Ca2PbCl6 [P-31m] by HSE06+D3 => calculated Eg^dir 5.099 eV